Within r2SCAN+rVV10, methanesulfonic acid adsorbed on OH-terminated amorphous SiO2 (4.1 OH nm⁻²) (slab cell with a surface area of 1.45 nm²) (remark: one patch of a glass that a learned potential made; the slab has a lower form) is found to have a minimum H(molecule)–O(surface) distance of 1.59 Å, a minimum O(molecule)–H(surface) distance of 1.75 Å, a maximum relative elongation of the molecule's O–H bonds on adsorption of 4 % and a total Bader charge of the adsorbed molecule of -0.02 e.